PET-OMat-S (machine-learned potential) run on hexagonal close-packed Ni, (10-10) slab, 10.6 Å thick finished: surface energy = 2.06 J/m2; vs measured: Ni (Fm-3m): mean surface energy 1.94 J/m² (at melting point, in vacuum, zero creep)
GGA-PBEsol run on ordered Al1.5Ga0.5O3 in Cm, neutral oxygen vacancy defect (site 6 of 6), supercell of 30 atoms finished: mean outward shift of the defect site's first shell of neighbours = -0.045 Å, largest shift of a host atom = 0.216 Å
GGA-PBEsol run on BaMgGe in P4/nmm, (100) surface, 9.3 Å film finished: density of states within about 0.2 eV of the Fermi level = 0.292 states/eV per atom
PBE+D3(BJ) run on Ti2VS4Se2 in P3m1, antimony on the selenium site (site 2 of 2), 1/8 substitution finished: lattice constant a = 3.344 Å, lattice constant c = 17.01 Å, mean distance from the doped site to its 3 nearest neighbours = 2.869 Å, change in volume per atom = 0.157 %
LDA run on LaBiPb2 in P4/mmm finished: volume = 28.6 Å³/atom
LDA run on orthorhombic NiGe in Pnma, (010) surface, 3.4 Å film finished: work function = 5.07 eV
r²SCAN run on ordered BaZr0.5Ti0.5O3 in Fm-3m finished: mean electron mass = 0.66 m_e
PBE+D3(BJ) run on ordered W0.5Mo0.5SSe in P3m1, iron on the tungsten site, 1/4 substitution finished: net spin moment of the cell = 2 μB, largest spin moment on one atom = 1.797 μB